First-principles data

* 4H-SiC in P6_3mc, No. 186, defect pair of Si-site Al and a Si antisite on the C site (Al_Si–Si_C), on the quasi-cubic site of C and the quasi-cubic site of Si, net spin 1 μB at charge 0 and 0 μB at charge -1: DD-r2SCAN (remark: the pair isn't bound at some charges) E(−/0) - E_VBM 1.60 eV, E_CBM - E(−/0) 1.90 eV
* α-Al2O3, defect pair of Al-site Si and Al-site Zn (Si_Al–Zn_Al), lowest-energy configuration for each charge state: r2SCAN (remark: the pair may not be bound; its two charges lie on unlike sites or axes; not checked against measurements) E(2−/0) - E_VBM 6.59 eV, pressure coefficient of ε(0/-2) − E_V 41 meV/GPa, shift per unit pressure of the (0/-2) trap depth measured from the conduction band edge, E_C − E_T 9 meV/GPa
* diamond-cubic Ge in Fd-3m, Bi on Ge's site next to C on Ge's site, in its lowest form at each charge: r2SCAN E(−/0) - E_VBM 0.38 eV, pressure coefficient of ε(0/-1) − E_V 21 meV/GPa, shift per unit pressure of the (0/-1) trap depth measured from the conduction band edge, E_C − E_T 25 meV/GPa
* tetragonal TiPbO3 in P4mm, No. 99, O-site P (P_O), substitutional on Wyckoff letter c (multiplicity 2), titanium coordination number 2, mean neighbour distance 1.97 Å: G0W0 from r2SCAN + r2SCAN relaxation energies (remark: an unsure finite-size correction; a charge may not be stable; the host's gap is unsure; not converged with the cell's size; not checked against measurements) E(6+/7+) - E_VBM 1.60 eV, E(5+/6+) - E_VBM 1.58 eV
* bixbyite In2O3 in Ia-3, N on O's site, net spin 1 μB at charge +2 and 0 μB at charge +1: r2SCAN (remark: one charge is never the lowest (negative U); this method missed its lab check) E(+/2+) - E_VBM 0.76 eV, E_CBM - E(+/2+) 0.90 eV
* rutile SnO$_{2}$, rhenium-on-tin substitution, in its lowest form at each charge: DD-r2SCAN (remark: not checked against measurements) E(0/+) - E_VBM 2.91 eV, pressure coefficient of ε(+1/0) − E_V 15 meV/GPa, shift per unit pressure of the (+1/0) trap depth measured from the conduction band edge, E_C − E_T 39 meV/GPa
* F_S in free-standing monolayer 2H-MoS2 under 2% biaxial tensile strain: r2SCAN+rVV10 with spin–orbit coupling (remark: such values missed their lab check) E(0/+) - E_VBM 0.60 eV, E_CBM - E(0/+) 0.69 eV, (+1/0) charge transition level relative to the vacuum level -5.41 eV
* monoclinic HfO2 in P21/c, vacancy of O next to interstitial H, on the O site with 3 Hf neighbours at a mean 2.08 Å, net spin 0 μB at charge +3 and 1 μB at charge +2: HISS (remark: one charge is never the lowest (negative U); the pair isn't bound at some charges; this method missed its lab check) E(2+/3+) - E_VBM 4.14 eV, E_CBM - E(2+/3+) 2.44 eV
* diamond cubic Si in Fd-3m, N on Si's site next to Se on Si's site, in its lowest form at each charge: r2SCAN E(0/+) - E_VBM 0.72 eV, pressure coefficient of ε(+1/0) − E_V -10 meV/GPa, shift per unit pressure of the (+1/0) trap depth measured from the conduction band edge, E_C − E_T -8 meV/GPa
* extra Ag atom in PSG with P:Si = 1:8, cell average, taking the minimum-energy configuration from each cell: PBEsol on r2SCAN geometries (remark: not checked against measurements; the glass is a bond-switching model) E(−/+) - E_VBM 3.59 eV
* wurtzite GaN, defect pair of Ga-site Mg and a vacant Ga site (Mg_Ga–Va_Ga), spin magnetic moments of 0 and 1 μB in charge states 0 and -1, respectively, metastable in charge state -1: HISS (remark: this method missed its lab check) E(−/0) - E_VBM 2.25 eV, E_CBM - E(−/0) 1.81 eV
* InAl3P4 in P-43m, Sb on P's site, an ordered alloy: r2SCAN with HSE06 band edges (remark: the host's gap may be too narrow) E(0/+) - E_VBM 0.19 eV, E_CBM - E(0/+) 2.21 eV
* luzonite AlGa3As4, C in an interstitial position (C_i), chemically ordered alloy: r2SCAN with HSE06 band edges (remark: a lower state may be missing) E(0/+) - E_VBM 0.35 eV, E_CBM - E(0/+) 1.32 eV, E(−/0) - E_VBM 1.02 eV, E_CBM - E(−/0) 0.65 eV
* Si2CN4 in Aea2, No. 41, C-site Re (Re_C): HSE06 (remark: spin-orbit coupling matters here, and is left out; less sure for a partly filled d or f shell; a charge may not be stable; the host's gap may be too narrow) E(0/+) - E_VBM 2.32 eV, E_CBM - E(0/+) 3.47 eV, E(−/0) - E_VBM 2.53 eV, E_CBM - E(−/0) 3.25 eV
* α-quartz SiO2, defect pair of Si-site P and Si-site Sn (P_Si–Sn_Si), total magnetic moment 0 μB for q = +1 and 1 μB for q = 0: r2SCAN (remark: this method missed its lab check) E(0/+) - E_VBM 3.89 eV, E_CBM - E(0/+) 2.71 eV
* ZnMgSe2 in P-4m2, No. 115, Zn-site Ag (Ag_Zn), chemically ordered alloy: DD-RSH-CAM (remark: less sure for a partly filled d or f shell; a lower state may be missing; a charge may not be stable; this method missed its lab check) E(0/+) - E_VBM 0.28 eV, E_CBM - E(0/+) 3.47 eV
* Al4Sb3As in P-43m, No. 215, Sb-site Sn (Sn_Sb), chemically ordered alloy: HSE06 (remark: spin-orbit coupling matters here, and is left out; not converged with the cell's size; not checked against measurements) E(−/0) - E_VBM 0.36 eV, E_CBM - E(−/0) 1.06 eV
* Si2N2O in Cmc2_1, No. 36, Si-site Cu (Cu_Si), total magnetic moment 2 μB for q = -1 and 1 μB for q = -2: r2SCAN (remark: this method missed its lab check) E(2−/−) - E_VBM 2.41 eV, E_CBM - E(2−/−) 3.21 eV
* ZrHfO4 in P-1, No. 2, Hf-site Pt (Pt_Hf), chemically ordered alloy: DD-RSH-CAM (remark: spin-orbit coupling matters here, and is left out; less sure for a partly filled d or f shell; a charge may not be stable; the carriers may be the host's own) E(+/2+) - E_VBM 0.03 eV, E_CBM - E(+/2+) 6.50 eV
* Y$_{3}$Al$_{5}$O$_{12}$ garnet, bismuth-on-aluminum substitution, on the 16a site with 6 O neighbours at a mean 1.92 Å: DD-RSH-CAM (remark: spin-orbit coupling matters here, and is left out; the host's gap may be too wide) E(0/2+) - E_VBM 3.82 eV, E_CBM - E(0/2+) 4.26 eV
* cubic BAs in F-43m, No. 216, B-site Mn (Mn_B), lowest-energy configuration for each charge state: r2SCAN (remark: one charge would lose its carrier to a band; not checked against measurements) E(0/+) - E_VBM -0.02 eV, pressure coefficient of ε(+1/0) − E_V 4 meV/GPa, shift per unit pressure of the (+1/0) trap depth measured from the conduction band edge, E_C − E_T -11 meV/GPa
* wurtzite AlN in P63mc, Tc on Al's site, net spin 1 μB at charge +1 and 0 μB at charge 0: r2SCAN (remark: this method missed its lab check) E(0/+) - E_VBM 2.41 eV, E_CBM - E(0/+) 2.50 eV
* AlGa3P4 in P-43m, No. 215, P-site Sn (Sn_P), chemically ordered alloy: r2SCAN with HSE06 band edges (remark: this method missed its lab check) E(0/+) - E_VBM 0.43 eV, E_CBM - E(0/+) 1.85 eV, E(−/0) - E_VBM 0.79 eV, E_CBM - E(−/0) 1.50 eV
* AlInP2 in P-4m2, No. 115, In-site Pb (Pb_In): G0W0 from r2SCAN + r2SCAN relaxation energies (remark: spin-orbit coupling matters here, and is left out; not converged with the cell's size; not checked against measurements) E(0/+) - E_VBM 1.54 eV, E(−/0) - E_VBM 1.96 eV